Calculated properties

Task: estimate the rev-vdW-DF2 result for the reaction Al(EtCp)Cl* → AlCl* + (EtCp)* on Al-terminated Ni2Al3(10-11) (remark: DFT didn't follow the whole path).
Answer: d(Al–C) at the transition state for the bond being cleaved 2.25 Å, magnitude of the imaginary frequency at the transition state in the rigid-slab approximation 44 cm-1, total net Bader charge of the adsorbed species in the TS geometry -0.70 e and change in forward activation energy on including zero-point energy 0.01 eV